Computed values

the Bethe-Salpeter equation (on r2SCAN's bands) predicts that K5(NO2)(OH)4 (P1, no. 1) has a Bethe-Salpeter binding energy Eb of the first singlet exciton of 3.847 eV and a ΔEST of 1108.6 meV.

HSE06 gives CsPdTlP2 (Cmcm) a calculated Eg^dir of 1.14 eV.

r2SCAN+rVV10 predicts that TlIn3I3Br (Pm, no. 6) has a DOS effective mass of electrons mde of 0.43 mₑ, a lightest principal electron mass of 0.19 mₑ, a m*e along the heaviest axis of 0.47 mₑ, a splitting between the lowest and next conduction bands at the conduction band minimum of 1.06 eV, a DOS effective mass md* for holes of 0.81 mₑ and a minimum eigenvalue of the hole effective-mass tensor of 0.18 mₑ.

derived from perturbation theory for the dielectric response (r2SCAN) gives CaPbTe2 (P4/mmm) a largest principal refractive index of 3.71 and a mean Born effective charge Z* of lead of 5.48 e.